DFT results

Q: What does scalar-relativistic Hartree-Fock give for a single gas-phase pair of neutral Sr and Os atoms (lowest electronic state found, head-on collision, by centre-of-mass energy) (remark: not checked against measurements; lacks spin-orbit coupling, which matters here)?
A: The classical turning point at 3 eV is 2.126 Å, the classical turning point at 10 eV is 1.732 Å, the classical turning point at 30 eV is 1.460 Å and the classical turning point at 100 eV is 1.184 Å.

Task: estimate the scalar-relativistic PBE0 result for a single gas-phase pair of neutral Ga and I atoms (lowest electronic state found, head-on collision, by centre-of-mass energy) (remark: not checked against measurements).
Answer: classical turning point at 1 eV 1.896 Å, classical turning point at 3 eV 1.818 Å, classical turning point at 10 eV 1.646 Å, classical turning point at 30 eV 1.416 Å, classical turning point at 100 eV 1.131 Å and classical turning point at 300 eV 0.894 Å